First-principles data

RuSeTe in P2_1/c, No. 14; MGGAC; harmonic mean of the directional hole effective masses 0.596 m₀
AlPS4 in C2/m, No. 12, ultrathin sheet, layer count 3; BLYP+D3; harmonic mean of the directional hole effective masses 1.025 m₀
Rb3TlLa2In2O8 in C2/m, No. 12; DFT (r2SCAN); harmonic mean of the directional hole effective masses 0.898 m₀
HgNO3I in Pnma, No. 62, ultrathin sheet, layer count 2; rVV10 (remark: doubtful); harmonic mean of the directional hole effective masses 3.248 m₀
AlZrTaO6 in P42nm; DFT (LDA); harmonic mean of the directional hole effective masses 1.870 m₀
Cs3Ag2Cl3I2 in I4/mmm, No. 139; DFT (r2SCAN); harmonic mean of the directional hole effective masses 0.603 m₀
BeHg3S4 in P-43m; WC; harmonic mean of the directional hole effective masses 0.872 m₀
CsLiCdTe2 in I-4m2, No. 119; PBEsol+D3; harmonic mean of the directional hole effective masses 0.372 m₀; VRH shear modulus G 14.59 GPa; VRH Young's modulus 36.31 GPa; C11 47.26 GPa; C12 9.23 GPa; C13 15.65 GPa
Sr3PbTe4 in P4/mmm; vdW-DF2; harmonic mean of the directional hole effective masses 0.227 m₀
CaInClBr2 in Cmcm, No. 63; DFT (r2SCAN); harmonic mean of the directional hole effective masses 1.316 m₀
AlHfNbO6 in P4_2nm, No. 102; DFT (LDA); harmonic mean of the directional hole effective masses 1.917 m₀
CaAg2S2 in P-3m1, No. 164; DFT (PBEsol); harmonic mean of the directional hole effective masses 0.358 m₀; VRH shear modulus G 30.25 GPa; VRH Young's modulus 79.43 GPa; C11 113.9 GPa; C12 54.76 GPa
Ca9TeSe2C9 in P-62m, No. 189; DFT (r2SCAN); harmonic mean of the directional hole effective masses 0.584 m₀; median optical transition energy 5.421 eV; energy of mixing ΔE_mix (reference states: Ca3SeC3 and Ca3TeC3, both in space group P-6m2) 2.510 meV/atom
Be3HgTe4 in P-43m; r2SCAN+rVV10; harmonic mean of the directional hole effective masses 0.278 m₀
Ti3NiPt3Bi4 in Cm; DFT (r2SCAN); harmonic mean of the directional hole effective masses 0.608 m₀; energy of mixing ΔE_mix (reference states: Ti3Pt4Bi4 and Ti3Ni4Bi4, both in space group I-42m) 6.186 meV/atom
Ba2CaPbTi4O12 in Fmm2, No. 42; DFT (r2SCAN); harmonic mean of the directional hole effective masses 1.783 m₀
Hg2Mg2BeSe3Te2 in Cm, No. 8; DFT (r2SCAN) (remark: doubtful: two programs disagree under PBEsol); harmonic mean of the directional hole effective masses 0.544 m₀
K2CdCl4 in C2/m, No. 12; r2SCAN-L (remark: doubtful); harmonic mean of the directional hole effective masses 1.756 m₀
InAl3As3Sb in R3m, No. 160; WC; harmonic mean of the directional hole effective masses 0.177 m₀
Cs2NaLi2Br5 in C2/m, No. 12; DFT (r2SCAN); harmonic mean of the directional hole effective masses 1.358 m₀
SnGe2SiTe4S4 in P2, No. 3; DFT (r2SCAN); harmonic mean of the directional hole effective masses 0.914 m₀; energy of mixing ΔE_mix (reference states: SnGe2SiTe8 and SnGe2SiS8, both in space group P-4) 24.27 meV/atom
SnSSe in C2/c, No. 15, ultrathin sheet, layer count 3; r2SCAN+D3(BJ); harmonic mean of the directional hole effective masses 0.586 m₀
BaGa4O7 in P6_3/m, No. 176; r2SCAN-L; harmonic mean of the directional hole effective masses 1.823 m₀
FrRbK2Br2Cl2 in P2/m; M06-SX (remark: doubtful); harmonic mean of the directional hole effective masses 1.536 m₀